DFT-PBE run on antifluorite K2S finished: electron band mass = 0.36 mₑ
SCAN run on cubic CdTe, +1.5% biaxial strain in the (001) plane finished: electron band mass = 0.08 mₑ [experiment: unstrained CdTe (F-43m): electron mass = 0.11 m_e (298 K)]
DFT (r2SCAN) run on zinc-blende BP [F-43m, cubic], +0.75% biaxial strain in the (110) plane (remark: doubtful) finished: electron band mass = 0.31 mₑ [experiment: unstrained BP (zincblende, F-43m): electron mass = 0.67 m_e (300 K)]
DFT-PBEsol run on NaInO2 [R-3m] finished: electron band mass = 0.24 mₑ